Calculated properties

PBEsol on r²SCAN+rVV10 geometries gives perovskite SrTiO3 with 1 Sr replaced by La and 1 Ti by Al in a supercell of 4 formula units (lowest arrangement found, (111) film clamped to the lattice of SrRuO3, space group P1, pseudocubic axes a ≤ b ≤ c) (remark: not checked against measurements; for one orientation of the dopants) a mean Born effective charge of Ti along a of 6.35 e, a mean Born effective charge of Ti along b of 6.58 e, a mean Born effective charge of Ti along c of 6.46 e, a mean Born effective charge of Al along a of 3.94 e, a mean Born effective charge of Al along b of 3.87 e and a mean Born effective charge of Al along c of 3.99 e. PBE0-D3(BJ)//ωB97X-D3(BJ) gives the gas-phase dissociative electron attachment e⁻ + AlMe2F → AlMeF + CH3⁻ (remark: not checked against measurements) a thermochemical threshold energy at 0 K of 3.49 eV. r²SCAN gives a Ga atom (bonded to 4 O; to 5 O without the defect; 3.02 Å from the defect) at interstitial H (charge -1; as a hydroxyl; nearest metals In at 2.5 Å, In at 2.7 Å, Ga at 2.9 Å, In at 3.0 Å and Ga at 3.0 Å) in underdense amorphous InGaZnO4 of density 5.53 g/cm³ (remark: such values missed their lab check; a learned potential made the glass; it may ionize in a larger cell; metals trap two of the electrons, and in HSE06 such forms are almost never as stable as charge +1) a quadrupole coupling C_Q of ⁷¹Ga of 16.8 MHz and a field-gradient asymmetry η of 0.70. ωB97M-V/SMD//B3LYP-D4 gives the splitting of the SiH(OH)-Si bond by HF2⁻ at a (100)-type edge atom of a water-solvated ten-atom silicon cage with dangling bonds saturated by hydrogen (3 additional explicit water molecules, 1 M etchant, associative mechanism) (remark: this method missed its lab check; the vibrations don't confirm a saddle) an electronic energy of the second transition state relative to the separated reactants (Si-Si breaks) of -8.2 kJ/mol. rev-vdW-DF2 predicts that Mo(cyclo[CCHCHCHCHCH]) adsorbed on Mo(321) precovered with 7.2 C per nm² (slab cell with a surface area of 1.11 nm²) (remark: the surface itself rearranges; the layer rearranges into a higher form than its reference, and a lower one may exist) has a net Bader charge on the adsorbate of -1.14 e, a work function change on adsorption of -0.42 eV and a highest harmonic wavenumber of the adsorbate of 3074 cm-1. CCSD(T)//ωB97X-D3(BJ) gives the gas-phase ion-pair formation e⁻ + ZnH(OtBu) → ZnH⁻ + OtBu⁺ (rearranged) + e⁻ (remark: not checked against measurements) a thermochemical threshold energy at 0 K of 9.19 eV. r²SCAN+rVV10 gives Pca2₁ ZrO2 with 6.25% Ba on cation sites, compensated by vacancies on 3.12% of O sites ((001) film, 0% biaxial strain, Zr30Ba2O62 SQS cell, single domain, axis 1 = long axis, axis 3 ∥ P (fluorite reference)) (remark: not checked against measurements) an elastic constant C44 of 82 GPa, an elastic constant C55 of 75 GPa and an elastic constant C66 of 99 GPa. rev-vdW-DF2 gives SiOC(CH3)(CHC(CH3)(O)) adsorbed on Ru/Si-terminated CsCl-type RuSi(110) (remark: this method missed its lab check) a formation energy (against CH4(g), H2O(g), SiH4(g) and H2(g)) of 4.02 eV. ωB97M-V//ωB97X-D3(BJ) gives the Ir(CO)⁺ + I + 2e⁻ channel in electron ionization of gaseous IrI(CO) (remark: not checked against measurements; a ground state's spin is unsure) a thermochemical threshold energy at 0 K of 10.74 eV. PBEsol ΔSCF on r²SCAN+rVV10 geometries predicts that a surface Al atom (bonded to 8 Ni and 5 Al, and to C of the adsorbate; 2.0 Å below the adsorbate-free surface's top heavy atom) beside reacted CF (split into C (on Al and Ni) and F (on Al)) on bare (110) face of NiAl (adsorbate coverage of 1.08 per nm²) (remark: its lab check passed, but had no case like this; its calibration, in a metal, may not carry over; other products may be lower) has a core-level Al 2p3/2 binding energy (from the Fermi level, calibrated to one measured line) of 72.65 eV. rev-vdW-DF2 predicts that the transformation of surface-bound Ta(NH2)Br into surface-bound Ta(HBr)(NH) on the nitrogen-terminated (10-11) face of epsilon-TaN (remark: this method puts whole depositions too far uphill) has a reaction energy (each species adsorbed separately) of 2.13 eV. r²SCAN ΔSCF on r²SCAN+rVV10 geometries predicts that a C atom (in CH3O3S, which has no bond to the surface; bonded to 3 H and S) of reacted MeSO3H (split into CH3O3S (with no bond to the surface) and H (on O)) on (111) face of TiN with a full O adlayer, one-third H-capped, occupying the positions of the missing next N layer (adsorbate coverage of 1.08 per nm²) (remark: not checked against measurements; an idealized termination; other products may be lower; the hole is probably overscreened in this small cell; a charge-transfer final state, so the main line may lie higher) has a core-level C 1s binding-energy shift (relative to C bonded to 3 H and S in gaseous MeSO3H, after adding the adsorbate-free surface's work function) of -2.06 eV and a final-state (screening) part of the C 1s shift (relative to C bonded to 3 H and S in gaseous MeSO3H, after adding the adsorbate-free surface's work function) of -0.82 eV. r²SCAN-D4/SMD//B3LYP-D4 gives the aqueous reaction between the OH⁻ anion and SiH3-Br that breaks the Si–Br bond (microsolvated by 3 additional H2O, c(etchant) = 1 mol/L, direct path without an adduct) (remark: this method missed its lab check) a Gibbs energy of the reactant complex relative to the separated reactants (25 °C) of 29.1 kJ/mol and a Gibbs energy of the product complex relative to the separated reactants (25 °C) of -105.9 kJ/mol. harmonic transition-state theory on RPBE//rev-vdW-DF2 predicts that the elementary step AlH3Br* → AlH2Br* + H* on the Al-terminated (110) surface of γ-TiAl (remark: a bond is so stretched that an adsorbate may be little more than its pieces) has a log10 of the forward rate constant in s⁻¹ (200 °C) of 11.5, a log10 of the forward rate constant in s⁻¹ (300 °C) of 11.8, a log10 of the forward rate constant in s⁻¹ (400 °C) of 12.0 and a log10 of the backward rate constant in s⁻¹ (300 °C, per site at unit coverages) of 10.0. ωB97M-V/SMD//B3LYP-D4 gives the second transition state in the aqueous oxidation of the Ge-Si bond of GeHF2-SiH3 (a cluster model of SiGe) by HO2⁻ (3 further explicit waters, etchant at 1 mol/L, multistep oxidation; at this point: Si-O forms, Ge-Si breaks and Ge-O breaks) a Ge-Si Wiberg bond order (bond to the leaving group) of 0.79, an intrinsic atomic orbital charge on the central Ge of 1.07 e and an intrinsic atomic orbital charge on the leaving Si of 0.54 e. transition-state theory on rev-vdW-DF2//r²SCAN+rVV10 predicts that the etch step I2(g) → I (on its neighbour I) + I (on the site's own Ge), with the surface's Ge-I parted, which frees I2 (the first reaction of I2 near the Ge-Si back bond of (*Si)GeI3) on Si(111), with one H on each top Si atom (1.15 nm² cell) (remark: r2SCAN+rVV10 missed its lab check on barriers; another bond may react more easily) has a log10 of the rate of crossing the barrier in s⁻¹ (from the gas at 1 Torr, per free site, 25 °C) of -3.4, a log10 of the rate of crossing the barrier in s⁻¹ (from the gas at 1 Torr, per free site, 250 °C) of -1.0, a log10 of the rate of crossing the barrier in s⁻¹ (from the gas at 1 Torr, per free site, 600 °C) of 0.4, a log10 of the rate constant of crossing the barrier in s⁻¹ (from the adsorbed state, 25 °C) of -1.9, a log10 of the rate constant of crossing the barrier in s⁻¹ (from the adsorbed state, 250 °C) of 4.3 and a log10 of the rate constant of crossing the barrier in s⁻¹ (from the adsorbed state, 600 °C) of 7.6.